First-principles data

Within PBEsol, tetragonal GaAl3N4 [P-4m2, #115] (ε_biax = -2.4% in the (001) plane) is found to have a cell volume per atom of 10.5 A^3/atom.
Within PBEsol, cubic TaZr3C4 [Pm-3m, #221] (with the lattice vectors of TaTi3C4) is found to have a N(E) within ~0.2 eV of EF of 0.218 states/eV per atom.
Within LDA, hexagonal NiAg2Sn2 [P-6m2, #187] (remark: doubtful: it includes the strain energy of another functional's geometry) is found to have an E_form of -0.08 eV per atom.
Within PBEsol, monoclinic BiInS3 [P2_1/m, #11] (+1.6% biaxial strain in (010), no Poisson relaxation) is found to have a lowest zone-center optical phonon frequency (negative if imaginary) of 41.15 cm^-1, a relative permittivity εr (electronic contribution, averaged over directions) of 9.969 and an orientationally averaged refractive index in the long-wavelength limit of 3.157.